First-principles data

With DFT-PBEsol, we obtain for Sr2Li3NaSe4 [Cm, #8] a mean electronic dielectric constant ε∞ of 4.791 and an orientationally averaged refractive index in the long-wavelength limit of 2.189. Calculations on Sn4Ni [I4/mmm, #139] with DFT (r2SCAN) yield a computed band gap Eg of 0.00 eV.